Computed values

Compound; Space group; System; Theory; Result
CuPt-ordered InGaSb2; -; -; optB86b-vdW; atomic volume 32.4 Å3/atom
Ge7Si; #35; under biaxial strain of -1% in the (001) plane; DFT-r2SCAN; "longest Ge–neighbour distance in the first coordination sphere 2.451 angstrom; out-of-plane strain ε_⊥ for the (001) orientation 0.395 %"
InAlO3; #155; ε_[0001] = +1.5%, uniaxial; DFT-PBEsol; electron effective mass 0.26 m₀
Eu3In4Ge; I4/mcm; -; PBE+U; maximum local spin moment 6.740 μ_B